First-principles data

SiC (space group P63mc), Ta on Si's site at the Si core of the basal 90° Shockley partial, 4H polytype, Burgers vector 1/3⟨1-100⟩, line along ⟨11-20⟩, glide plane (0001), core structure: glide set, with the double-period reconstruction, one defect per 12.3 Å of line / HSE06 on r2SCAN geometries (remark: the same calculation in r2SCAN missed its lab check in Si) / segregation energy to the dislocation for charge state +1, sign chosen so that positive means attraction 0.95 eV / segregation energy to the dislocation for charge state 0, sign chosen so that positive means attraction 1.51 eV